1. Co2 Ir5 Zn1(10-10) surface (space group P-6m2, #187), slab: large: r²SCAN r²SCAN adsorption energy of N -0.44 eV, r²SCAN adsorption energy of O 0.10 eV, r2SCAN-calculated ΔΔE_ads(N − O) -0.54 eV
2. As1 Te3 Y3 (space group I4132, #214): r²SCAN+rVV10 rigidity modulus 32 GPa, Young's modulus E 78 GPa
3. Si2(CN2)N2 (space group Aea2): HSEsol magnetic moment per atom 0.00 Bohr magnetons per atom
4. ZrMo2O8 (space group C2/c): HSE calculated bandgap 4.06 eV
5. B1 In2 Pd6 (space group Fm-3m, #225): r²SCAN rigidity modulus 37 GPa, Young's modulus E 102 GPa
6. Mn1 Mo1 P1 (space group P-62m, #189): r²SCAN rigidity modulus 107 GPa, Young's modulus E 272 GPa
7. CsLa2YTe4 (space group R-3m), (01-18) surface: r²SCAN+rVV10 work function φ 2.73 eV
8. Au5 Ba3 Mg1 (space group P63/mcm, #193): r²SCAN density ρ 9.19 g/cm^3, decomposition energy ΔE_d (compound minus competing phases) 87 meV atom⁻¹, cohesion energy 3.46 eV/atom, electronic DOS g(E_F) 0.37 per eV per atom
9. C2 Tc3 (space group P63/mmc, #194): r²SCAN atomic volume 10.7 A^3/atom
10. As4 Cu8 Li2 Mg2 S13(1 0 0) surface (space group I222, #23): r²SCAN ionization potential 5.02 eV
11. Mo2 Sc1 Tc2 Ti2(01-18) surface (space group R-3m, #166): r²SCAN surface energy per unit area 2.55 J/m2
12. NiFe2O4 (space group P4122): r²SCAN density ρ 5.44 g/cm^3, decomposition energy ΔE_d (compound minus competing phases) -46 meV atom⁻¹, cohesion energy 5.19 eV/atom; vs expt.: NiFe2O4 (spinel, Fd-3m): density 5.38 g/cm³ (X-ray density)
13. Ca2 Mg1 Pb2 Sn1 Te6(1 0 -1) surface (space group C2/m, #12): r²SCAN+rVV10 surface energy per unit area 0.39 J/m2
14. Ir1 Ni1 (space group I41/amd, #141): r²SCAN atomic volume 12.4 A^3/atom
15. Al4 Ga2 Mg2 O11(4 0 1) surface (space group C2/m, #12): r²SCAN surface energy per unit area 1.07 J/m2
16. α-Al2O3 (space group R-3c, #167): r²SCAN, of the electrons alone, at long wavelengths birefringence Δn 0.009, refractive index n 1.749; vs expt.: size of the birefringence 0.008 (corundum, ruby and sapphire varieties), refractive index 1.768 (corundum, at 589.3 nm, birefringent)
17. Ni4 Pb1 Ta1 (space group Cmcm, #63): r²SCAN heat of formation -0.19 eV/atom
18. Mg2 N1 Na1 P2 Th1 (space group P4/nmm, #129): HSE calculated min. direct gap 2.15 eV
19. ThCo3Si2 (space group P6/mmm): r²SCAN atomic volume 14.1 A^3/atom
20. P4 Sc3 Zr1 (space group Pm-3m, #221): r²SCAN rigidity modulus 79 GPa, Young's modulus E 192 GPa
21. As2 K1 Na5(0 1 0) surface (space group Immm, #71): r²SCAN+rVV10 ionization potential 2.65 eV
22. TlBiS2 (space group C2/m), (40-1) surface: r²SCAN surface energy per unit area 0.16 J/m2
23. Ge1 K2 O4 Zn1 (space group Pca21, #29): r²SCAN E_ST(h⁺) 0.62 eV, self-trapped hole (STH) level above E_v 1.42 eV
24. Ca1 O4 Sb2 (space group C2/m, #12): r²SCAN atomic volume 17.2 A^3/atom
25. ZnHfTa2O8 (space group C2/c), (010) surface, against: SiC: band alignment (HSE06, as a correction to r²SCAN) ΔE_c vs cubic SiC (HSE06) 1.63 eV, hole barrier height Φ_h from cubic-phase SiC (HSE06) 1.84 eV, HSE06 barrier height min(Φ_e, Φ_h) from SiC (cubic) for the most stable surface orientation 1.63 eV
26. Li10 Mg3 N10 Zn7 (space group C222, #21), vacant N site: the study of a defect in HSE06 (with r²SCAN's lattice and size correction) distance of the deepest anion-vacancy transition level from the closest band edge in HSE06 0.42 eV
27. ThSi (space group I41/amd), (112) surface: r²SCAN+rVV10 work function φ 3.56 eV
28. TiTaFe4Al2 (space group P4/mmm), (001) surface: r²SCAN surface energy per unit area 2.22 J/m2
29. Al3 C3 N7 (space group R3, #146): r²SCAN density ρ 2.00 g/cm^3, decomposition energy ΔE_d (compound minus competing phases) 150 meV atom⁻¹, cohesion energy 5.77 eV/atom
30. F1 I1 Pb1(1 0 0) surface (space group P4/nmm, #129), atoms: as cut, against: water: band alignment in G0W0 (on r²SCAN's bands) G₀W₀ ionisation potential (IP) 6.75 eV, G0W0 electron affinity 3.32 eV, CBM energy above the H⁺/H₂ redox level at pH 7 (G₀W₀) 0.70 eV, depth of the G₀W₀ valence band maximum below the water oxidation level at pH 7 1.50 eV, G0W0 limiting driving force for water splitting at pH 7 0.70 eV
31. tetradymite-type Sb2Te2Se (space group R-3m), Zn on Sb's site: a hydrogen-like model (on r²SCAN+rVV10's band mass) (remark: a hydrogen-like estimate) depth ΔE of the deepest defect level from the closer of E_c and E_v 0.00 eV, Zn acceptor level above the valence band maximum 0.00 eV
32. Br1 Li5 Te2 (space group Imm2, #44): r²SCAN calculated bandgap 3.24 eV